DFT results

single Cd atom on freestanding pristine monolayer 1H-MoTe₂ / HSE06+rVV10 on r2SCAN+rVV10 geometries (remark: not checked against measurements; assumes that the spin changes freely) / through-sheet diffusion barrier from where the atom lands 3.06 eV
Zr adatom on free-standing DV-graphene / HSE06+rVV10 on r2SCAN+rVV10 geometries (remark: not checked against measurements; leaving the opening costs more) / through-sheet diffusion barrier from where the atom lands 2.41 eV
one Ir atom on substrate-free monolayer 1H-TaS₂ with one vacant Ta site / r2SCAN+rVV10 on rev-vdW-DF2 geometries (remark: not checked against measurements; a trap on the path costs more to leave; leaving the opening costs more; noisy, as this method makes the sheet falsely magnetic) / through-sheet diffusion barrier from where the atom lands 0.02 eV
isolated tungsten atom on a free-standing hexagonal BN monolayer with a divacancy / HSE06+rVV10 on r2SCAN+rVV10 geometries (remark: not checked against measurements; assumes that the spin changes freely; leaving the opening costs more) / through-sheet diffusion barrier from where the atom lands 1.11 eV
single Bi adatom on free-standing monolayer h-BN with an H-terminated six-atom ring vacancy (6 rim atoms, one H each) / r2SCAN+rVV10 (remark: not checked against measurements; assumes that the spin changes freely) / through-sheet diffusion barrier from where the atom lands 2.12 eV
free-standing monolayer h-BN with a four-atom hole (one N and its three neighbours) whose 6 rim atoms each carry one H, plus one adsorbed Ni atom / RPBE on r2SCAN+rVV10 geometries (remark: not checked against measurements; a trap on the path costs more to leave) / through-sheet diffusion barrier from where the atom lands 0.30 eV
one Cs atom on substrate-free monolayer 1H-TaS₂ with one vacant Ta site / r2SCAN+rVV10 on rev-vdW-DF2 geometries (remark: not checked against measurements; noisy, as this method makes the sheet falsely magnetic) / through-sheet diffusion barrier from where the atom lands 5.14 eV
Rh atom adsorbed on free-standing graphene containing a divacancy with 4 O-for-C substitutions around its edge / HSE06+rVV10 on r2SCAN+rVV10 geometries (remark: not checked against measurements) / through-sheet diffusion barrier from where the atom lands 1.94 eV / ΔE‡ for passage through the sheet from the most stable site 1.99 eV
one W atom on free-standing monolayer 1H-MoS2 with Nb in place of one Mo / HSE06+rVV10 on r2SCAN+rVV10 geometries (remark: not checked against measurements; the path crosses beside the opening; a trap on the path costs more to leave; assumes that the spin changes freely) / through-sheet diffusion barrier from where the atom lands 1.52 eV
single Ni atom on suspended single-layer 1T-PtS₂ with one V_S in the top face / HSE06+rVV10 on r2SCAN+rVV10 geometries (remark: not checked against measurements; assumes that the spin changes freely) / permeation barrier through the sheet from the upper side, relative to the adsorption site where the atom lands 2.40 eV / penetration barrier from below, relative to the landing site 1.60 eV
one Cu atom on free-standing pristine monolayer 1H-WSe2, at 4% biaxial tension / RPBE on r2SCAN+rVV10 geometries (remark: not checked against measurements) / through-sheet diffusion barrier from where the atom lands 1.23 eV
Na atom adsorbed on free-standing graphene containing a divacancy with 4 N-for-C substitutions around its edge / r2SCAN+rVV10 (remark: not checked against measurements; leaving the opening costs more) / through-sheet diffusion barrier from where the atom lands 1.01 eV
single Ni atom on suspended single-layer 1T-PtSe₂ with one V_Se in the top face / HSE06+rVV10 on r2SCAN+rVV10 geometries (remark: not checked against measurements) / permeation barrier through the sheet from the upper side, relative to the adsorption site where the atom lands 1.27 eV
In (single atom) / free-standing pristine 1L GaSe / HSE06+rVV10 on r2SCAN+rVV10 geometries (remark: not checked against measurements) / through-sheet diffusion barrier from where the atom lands 1.85 eV
Ta adatom on free-standing 1H-MoS₂ monolayer with a MoS_6 vacancy, one Mo removed with all six nearest S / HSE06+rVV10 on r2SCAN+rVV10 geometries (remark: not checked against measurements; the empty opening is metastable; leaving the opening costs more) / through-sheet diffusion barrier from where the atom lands 0.57 eV
Al (single atom) / free-standing pristine 1L GaS / HSE06+rVV10 on r2SCAN+rVV10 geometries (remark: not checked against measurements) / through-sheet diffusion barrier from where the atom lands 1.24 eV